compound	symmetry	system	theory	result
Mg3HfIn4	C2/m, No. 12	Sn(In), substituted fraction x = 1/16	PBEsol	electronic DOS in a window of about ±0.4 eV centered on the Fermi energy 0.479 states/eV per atom
HgSb2	P-3m1, No. 164	-	r2SCAN+SOC	electronic DOS in a window of about ±0.4 eV centered on the Fermi energy 0.333 states/eV per atom
Ga6N5Sb	Pm, No. 6	neutral V(Ga) (site 3 of 6), calculated in a cell of 24 atoms	PBEsol	electronic DOS in a window of about ±0.4 eV centered on the Fermi energy 0.114 states/eV per atom
melanothallite (Cu2OCl2)	-	P(O), substituted fraction x = 1/6	PBEsol	electronic DOS in a window of about ±0.4 eV centered on the Fermi energy 0.549 states/eV per atom
Ti2V2GeSi	P4mm	-	HSE06	electronic DOS in a window of about ±0.4 eV centered on the Fermi energy 0.426 states/eV per atom
Ca3LaNi8	R3m, No. 160	neutral V(Ni) (site 1 of 4), calculated in a cell of 36 atoms	LDA	electronic DOS in a window of about ±0.4 eV centered on the Fermi energy 0.779 states/eV per atom
CaLaNi4Ge2	P-6m2, No. 187	neutral La(i), calculated in a cell of 32 atoms	PBEsol	electronic DOS in a window of about ±0.4 eV centered on the Fermi energy 0.700 states/eV per atom
CaGa3Al	I4mm	-	AM05	electronic DOS in a window of about ±0.4 eV centered on the Fermi energy 0.239 states/eV per atom
YScB4	P6/mmm, No. 191	Ca(Y), substituted fraction x = 1/9	HSE06	electronic DOS in a window of about ±0.4 eV centered on the Fermi energy 0.228 states/eV per atom
Fe6ZnInN2	Fm-3m, No. 225	neutral Fe(In), calculated in a cell of 40 atoms	PBEsol	electronic DOS in a window of about ±0.4 eV centered on the Fermi energy 1.026 states/eV per atom; spin polarisation near the Fermi level -24.37 %; total magnetic moment per cell 42.54 μ_B; maximum atom-resolved spin moment 2.985 μ_B
La2IrAgZn	P-1	neutral Ag-on-Ir antisite, 30-atom cell	PBEsol	electronic DOS in a window of about ±0.4 eV centered on the Fermi energy 0.749 states/eV per atom
ordered Ge0.0625Si0.9375	R3, No. 146	Sb(Si) (site 5 of 7), substituted fraction x = 1/30	GFN1-xTB (tight binding)	electronic DOS in a window of about ±0.4 eV centered on the Fermi energy 0.250 states/eV per atom
YGa3	R-3m, No. 166	Cd(Ga) (12-fold site), substituted fraction x = 1/36	PBEsol	electronic DOS in a window of about ±0.4 eV centered on the Fermi energy 0.316 states/eV per atom
Sn2Si6C5Ge3	Pm, No. 6	-	HISS	electronic DOS in a window of about ±0.4 eV centered on the Fermi energy 0.107 states/eV per atom
Hf3Ta2NbC6	P3m1, No. 156	Ti(Hf) (site 2 of 3), substituted fraction x = 1/9	LDA	electronic DOS in a window of about ±0.4 eV centered on the Fermi energy 0.262 states/eV per atom
Sc3C2	R-3c, No. 167	Ti(Sc), substituted fraction x = 1/18	PBEsol	electronic DOS in a window of about ±0.4 eV centered on the Fermi energy 0.667 states/eV per atom
MnFe5Co2	I4/mmm, No. 139	-	r2SCAN	electronic DOS in a window of about ±0.4 eV centered on the Fermi energy 0.640 states/eV per atom; spin polarisation near the Fermi level -47.34 %; maximum atom-resolved spin moment 3.119 μ_B
FeNi2W	P4/mmm, No. 123	-	TM	electronic DOS in a window of about ±0.4 eV centered on the Fermi energy 0.779 states/eV per atom
HfPt3Se8	P-3m1, No. 164	neutral V(Pt) (site 2 of 2), calculated in a cell of 36 atoms	LDA	electronic DOS in a window of about ±0.4 eV centered on the Fermi energy 0.332 states/eV per atom
NiAgCu6	Pm, No. 6	neutral B(i), calculated in a cell of 32 atoms	PBEsol	electronic DOS in a window of about ±0.4 eV centered on the Fermi energy 0.376 states/eV per atom
IrAl3	P6_3/mmc, No. 194	In(Ir), In doping level: 12.5%	r2SCAN+SOC	electronic DOS in a window of about ±0.4 eV centered on the Fermi energy 0.210 states/eV per atom
Hf4PtPd	P4/mmm, No. 123	Ti(Hf) (next to 9 Hf, 1 Pd and 4 Pt), Ti doping level: 12.5%	HSE06	electronic DOS in a window of about ±0.4 eV centered on the Fermi energy 0.495 states/eV per atom
Sc2ZrGa9	P4/mmm, No. 123	neutral B(i), calculated in a cell of 48 atoms	PBEsol	electronic DOS in a window of about ±0.4 eV centered on the Fermi energy 0.357 states/eV per atom
ordered Sr0.125Ca0.875	Fm-3m, No. 225	Zr(Sr), substituted fraction x = 1/4	r2SCAN	electronic DOS in a window of about ±0.4 eV centered on the Fermi energy 1.181 states/eV per atom